| compound | case | method | remark | result |
|---|---|---|---|---|
| amorphous HfO2 surface bearing 6.7 OH groups per nm² | reaction [C3H3N2]H* + HfCl4 → [C3H3N2]HfCl3* + HCl at a full inhibitor layer of imidazole (bound by imidazole + OH* → C3H3N2* + H2O; 3.3 per nm²), 1.19 nm² cell | ωB97M-V//r2SCAN+rVV10 | not checked against measurements; one patch of a glass that a learned potential made | overall energy change of reaction from isolated reactants to isolated products -0.95 eV |
| pristine TiN(100) | reaction MoO2Cl2 → MoO2Cl* + Cl* at a full inhibitor layer of isopropanol (bound by iPrOH → C3H7O* + ½ H2; 5.0 per nm²), 1.78 nm² cell, gas at 10 Pa | transition-state theory on rev-vdW-DF2//r2SCAN+rVV10 | not checked against measurements; from a constrained structure, not a true saddle; its electronic state is in doubt; the adsorbed precursor is ionized, so this holds only at about one per cell; the product can fall back, so it assumes a further step that takes 1 s; the top may be a constrained point on the way into the layer; with estimated vibrations | lg(r_net / s⁻¹) per site, competing pathways excluded, T = 250 °C -12.7; lg(r_net / s⁻¹) per site, competing pathways excluded, T = 400 °C -13.0; lg(r_net / s⁻¹) per site, competing pathways excluded, T = 550 °C -13.2 |